DFT results

cristobalite-like BPO₄, neutral P self-interstitial, 30-atom host supercell, chemical potentials taken from the elemental phases | GGA-PBEsol | E_form 4.91 eV
layered alpha-AlLiO₂, neutral vacant O site, 28 atoms/cell | LDA | mean outward displacement of first-shell atoms from the defect site 0.011 angstrom | largest host-atom relaxation distance 0.062 angstrom
monoclinic InGaBAlP₄ (Pm) | PBEsol0 (remark: doubtful: it includes the strain energy of another functional's geometry) | mixing enthalpy with respect to Amm2 InGa₂AlP₄ and Amm2 InB₂AlP₄ 23.26 meV per atom
InGaPAs (Pmn21), (100) surface, 6.2 Å film | SevenNet-l3i5+D3(BJ) (machine-learned potential) | γ_surf 0.82 J m⁻²
monoclinic Rh₂Ru₅(100) slab (C2/m), 8.8 Å thick film | GGA-PBEsol | γ_surf 3.09 J m⁻²
orthorhombic CuSr₂O₃ (Immm), neutral Sr self-interstitial, 30 atoms/cell | GGA-PBE | largest host-atom relaxation distance 1.157 angstrom
tetragonal OsO₂ (P4₂/mnm), neutral vacant O site, 24-atom supercell, O-rich conditions | GGA-PBEsol | E_form 4.47 eV
Bi3SbTe6 (Cm), sheet, 1 layer | PBE+D4 | cleavage energy 0.46 J m⁻²
TiNb3C2N2 (P-6m2), (11-20) surface, 6.1 Å film | r²SCAN | electronic density of states near the Fermi level (within about 0.2 eV) 0.417 states/eV per atom
tetragonal ordered CuIn₀.₅Ga₀.₅Se₂ (I4̄2m) | GGA-PBEsol | density ρ 5.731 g/cm3 | mean nearest-neighbour (NN) spacing 2.421 angstrom | a-axis length 5.684 angstrom | cell length c 11.25 angstrom | mean interatomic distance between indium and its 4 nearest neighbouring atoms 2.617 angstrom | mean interatomic distance between gallium and its 4 nearest neighbouring atoms 2.441 angstrom
C11b WSi₂(110) slab, 13.7 Å thick film | GGA-PBE | mean nearest-neighbour (NN) spacing 2.556 angstrom | film thickness t from the outermost nuclear positions 11.51 angstrom | shortest nearest-neighbor distance 2.507 angstrom
cubic GaLa₃Br₃ (Pm3̄m), S dopant on a Br site, 1 in every 12 substituted | GGA-PBE | a-axis length 6.128 angstrom | ⟨dNN⟩ (dopant site, 4-fold coordination) 2.895 angstrom | ΔV_atom/V_atom -0.725 %